Computed values

LuScTa2O8 (#3); WC; calculated energy gap 4.10 eV
Ge2Sc2Te5 (#164), +2% biaxial strain in the (0001) plane, other dimensions held; rev-vdW-DF2; calculated energy gap 0.79 eV
Ta3W2Pt5 (#123), -0.75% biaxial strain in the (001) plane; DFT-PBE; calculated energy gap 0.00 eV
BeCl2 (#164); DFT (LDA); calculated energy gap 5.69 eV
Y2Al3BN6 (#156); revPBE; calculated energy gap 2.00 eV
HgMgS2 (#156); HSE03; calculated energy gap 1.49 eV
GeIn3SbSe7 (#156), -1.5% biaxial strain in the (0001) plane; PBE0; calculated energy gap 1.10 eV
Zn2InAl3O8 (#166); r2SCAN+D3(BJ); calculated energy gap 3.46 eV
Cr2SSe (P3m1); DFT-HSE06; calculated energy gap 0.00 eV
MgCdZnS3 (#156), -1.2% biaxial strain in the (0001) plane; HSE06@PBE; calculated energy gap 2.56 eV
MnNiO2 (#12); DFT-PBEsol; calculated energy gap 0.31 eV
CdZnO2 (#26); RPBE; calculated energy gap 0.18 eV
delta2-MoN, +2.25% shear strain between [1-100] and [11-20]; DFT-PBEsol; calculated energy gap 0.00 eV; vs expt.: unstrained MoN (phase not stated): band gap 0 eV (a metal, no gap)
KLiH2O2 (#6), -1% biaxial strain in the (100) plane; HSE06@PBE; calculated energy gap 4.79 eV
CuZn2ScS4 (#121); PW91; calculated energy gap 1.61 eV
MoCr2Si6 (C222), -0.5% biaxial strain in the (010) plane; DFT-PBEsol; calculated energy gap 0.21 eV